Computed values

At the optB88-vdW//rev-vdW-DF2 level, the reaction Ru(C6H6)(tmm)* → Ru(CH2C(CH)CH2)(C6H6)* + H* on Ru(0001) precovered with 12.6 O per nm² (1.59 nm² cell, tmm: trimethylenemethane) (remark: the same calculation in rev-vdW-DF2 missed its lab check on clean surfaces' barriers; the barrier may be too low, as DFT didn't follow the whole path) shows an activation energy of the reverse reaction from the separately adsorbed products of 0.90 eV. According to optB88-vdW//rev-vdW-DF2, the elementary step BH3* → BH2* + H* on O-covered Mo(110) with 10.7 preadsorbed O atoms per nm² (simulation cell of 1.12 nm² in the surface plane) (remark: the same calculation in rev-vdW-DF2 missed its lab check on clean surfaces' barriers; the layer rearranges into a higher form than its reference, and a lower one may exist; the layer rearranges into a lower form than its reference; the layer has a lower arrangement that the search missed; the barrier may be far too high, as the path may not begin at the reactant's lowest pose; the barrier may be too low, as DFT didn't follow the whole path) has an activation energy of the reverse reaction from the separately adsorbed products of 1.04 eV. According to rev-vdW-DF2, RhF* → Rh* + F* on B-precovered Rh(111) (23.8 B/nm²) (simulation cell of 1.01 nm² in the surface plane) (remark: this method missed its lab check on clean surfaces' barriers; the surface itself rearranges; the layer rearranges into a lower form than its reference; an adsorbed state may be short-lived; the layer has a lower arrangement that the search missed; the saddle has no imaginary mode on a rigid slab; counts from the reactant's rearranged layer) has an activation energy of the reverse reaction from the separately adsorbed products of 1.61 eV. According to RPBE//rev-vdW-DF2, the reaction Si3H8* + Cl* → SiH3SiH2SiH2* + HCl* on Si-terminated C54-TiSi2(111) precovered with 10.3 Cl per nm² (simulation cell of 1.36 nm² in the surface plane) (remark: the surface itself rearranges; the layer rearranges into a lower form than its reference; an adsorbed state may be short-lived; the layer has a lower arrangement that the search missed; the barrier may be too high, as the path starts above the reactants' lowest state; may include a further rebuilding of the surface) has an activation energy of the reverse reaction from the separately adsorbed products of 2.37 eV. According to rev-vdW-DF2, the reaction H2* + Cl* → HCl* + H* on Al-terminated θ-CuAl2(001) precovered with 9.6 Cl per nm² (simulation cell of 1.46 nm² in the surface plane) (remark: this method missed its lab check on clean surfaces' barriers; the surface itself rearranges; the layer has a lower arrangement that the search missed; the barrier may be too high, as the path starts above the reactants' lowest state; may include a further rebuilding of the surface) has an activation energy of the reverse reaction from the separately adsorbed products of 0.87 eV. At the rev-vdW-DF2 level, the reaction SiH3Cl* → SiH2Cl* + H* on Si-terminated tetragonal MoSi2(112) precovered with 14.5 F per nm² (1.24 nm² cell) (remark: this method missed its lab check on clean surfaces' barriers; the surface itself rearranges; the layer rearranges into a higher form than its reference, and a lower one may exist; the layer has a lower arrangement that the search missed; may include a further rebuilding of the surface) shows an activation energy of the reverse reaction from the separately adsorbed products of 1.38 eV. At the RPBE//rev-vdW-DF2 level, the reaction CH4* → CH3* + H* on Ir(111) precovered with 5.8 I per nm² (1.03 nm² cell) shows an activation energy of the reverse reaction from the separately adsorbed products of 0.76 eV, an apparent activation energy relative to the gas-phase reactant of 1.44 eV and a ΔE_TS relative to the clean surface (gas-phase reference for both) of 0.44 eV. According to r2SCAN+rVV10//rev-vdW-DF2, the reaction Ni(iPr-dad)2* → Ni(CH3CH(CH3)NCHCHNC(CH3)CH3)(iPr-dad)* + H* on Ni/Si-terminated NiSi(111) precovered with 13.0 Si per nm² (1.54 nm² cell, iPr-dad: 1,4-diisopropyl-1,4-diazabutadiene) (remark: the same calculation in rev-vdW-DF2 missed its lab check on clean surfaces' barriers; the surface itself rearranges; the search may have missed a lower arrangement of the layer) has an activation energy of the reverse reaction from the separately adsorbed products of 2.21 eV.